DFT results

Mg4STe3 (P3m1)
functional: Hartree-Fock
volume: 32.4 Å³/atom

rock-salt BaO (Fm-3m), +0.5% biaxial strain in the (110) plane
functional: rigid-ion Morse (force field)
volume: 20.9 Å³/atom